Calculated properties

compound, system, theory, remark, number of molecules per unit area at saturation (until sites run out or further molecules gain over 0.6 eV less than the first) [molecules per nm²]
amorphous Al2O3 with 7.2 OH/nm², "inhibitor layer of 1-hexyne (bound by BuCCH + H* → C6H11*), supercell area of 1.11 nm²", optB88-vdW//r2SCAN+rVV10, r2SCAN+rVV10 missed its lab check on layers' densities and losses; one patch of a glass that a learned potential made; sensitive to the site; the slab has a lower form; this layer may not form, 3.6